Calculated properties

Na4GeO3 [Cc] by GGA-PBEsol => harmonic mean of the directional hole effective masses 1.766 m0
Al3P2As(010) surface [Imm2], 11.7 Å slab by GGA-PBE => surface energy per unit area 0.89 J m⁻²
zinc-blende indium(III) nitride by BLYP => ΔHf 0.01 eV per atom [experiment: InN (P63mc): formation enthalpy = -4.2 kcal/mol (298 K)]
Si (silicon) [C2/m] by HSE06@PBE => calculated lowest direct band-gap energy E_dir 1.080 eV [experiment: Si (Fd-3m): smallest direct gap = 3.48 eV]